First-principles data

Compound & Space group & Case & Functional & Remark & Result \\
\hline
SrAl₂TiO₆ (strontium aluminum titanium oxide) & C2/c & - & r²SCAN & has imaginary modes & most imaginary phonon frequency -34 cm-1; highest phonon frequency 912 cm-1; highest longitudinal phonon frequency at gamma 912 cm-1 \\
K-Mn-Bi compound KMnBi & P4/nmm & - & r²SCAN+rVV10 & - & rms displacement at 298 K (K, c) 0.148 Å; rms displacement at 298 K (K, perpendicular to c) 0.139 Å; rms displacement at 298 K (Mn, c) 0.121 Å; rms displacement at 298 K (Mn, perpendicular to c) 0.122 Å; rms displacement at 298 K (Bi, c) 0.122 Å; rms displacement at 298 K (Bi, perpendicular to c) 0.111 Å \\
SrSnP (strontium tin phosphide) & P4/nmm & - & r²SCAN & - & resistivity rise at 300 K 0.34 % per K; resistivity at 77 K 10 μΩ cm; resistivity of 8nm wire along best of three axes at 300 K 59 μΩ cm; current weighted mean free path at 300 K 5.8 nm; Drude lifetime at 300 K 6.2 fs; electronic thermal conductivity by Wiedemann Franz at 300 K 16 W/(m K) \\
Ba3BiO3Cl3 & Pnma & - & r²SCAN+rVV10 & - & rms displacement at 298 K (O, a) 0.114 Å; rms displacement at 298 K (O, b) 0.111 Å; rms displacement at 298 K (O, c) 0.140 Å; rms displacement at 298 K (Cl, a) 0.158 Å; rms displacement at 298 K (Cl, b) 0.159 Å; rms displacement at 298 K (Cl, c) 0.133 Å \\
Ag₂ScAlO₄ (silver scandium aluminum oxide) & P3̄m1 & - & r²SCAN & - & mean on site force constant (Ag) 137 N/m; mean on site force constant (Sc) 313 N/m; mean on site force constant (Al) 223 N/m; mean on site force constant (O) 215 N/m \\
SrP3 & C2/m & electrons & r²SCAN+SOC & The undoped crystal's own electrons and holes change the coefficient by 10 μV/K or more up to 10¹⁹ per cm³ at 300 K, up to 10¹⁹ at 600 K and up to 10²⁰ at 900 K, and the second set's often at heavier doping and lower temperature too. Those values, of which some even have their sign reversed, hang on the gap, and on giving electrons and holes the same relaxation time. r2SCAN can close a real gap. HSE06 gives these bands a gap of 0.31 eV & Seebeck coefficient at 900 K (doping 1e+18 per cm³) 3 μV/K; Seebeck coefficient at 900 K (doping 1e+19 per cm³) -28 μV/K; Seebeck coefficient at 900 K (doping 1e+20 per cm³) -146 μV/K \\
Sr₂IrNbO₆ (strontium iridium niobium oxide) & C2/m & - & r²SCAN & - & static permittivity 22 \\
Ca₂SnGeN₄ & Pmn2₁ & - & r²SCAN & signs depend on the cell's orientation & electrons' part of the Pockels coefficient (r51) 0.10 pm/V; electrons' part of the Pockels coefficient (r33) 0.10 pm/V; electrons' part of the Pockels coefficient (r23) -0.35 pm/V; electrons' part of the Pockels coefficient (r42) -0.33 pm/V; electrons' part of the Pockels coefficient (r13) 0.09 pm/V \\